uncovered TiN(100) compared with amorphous SiO₂ having an OH density of 4.1 nm⁻², initial uptake of trichloro(cyclopentadienyl)hafnium with no inhibitor, precursor pressure of 10 Pa
functional: transition-state theory on r2SCAN+rVV10 (no better than guessing on published processes)
remark: this method missed its lab check on sticking probabilities; first steps on ideal surfaces, not a film's selectivity; one patch of a glass that a learned potential made; the slab has a lower form; this approach missed its lab check on selectivity; uptake on SiO2 may be too low; uptake on TiN(100) may be too high
decades of uptake selectivity, TiN(100) over SiO₂, at 150 °C: 1.2
decades of uptake selectivity, TiN(100) over SiO₂, at 250 °C: 2.2
decades of uptake selectivity, TiN(100) over SiO₂, at 350 °C: 2.8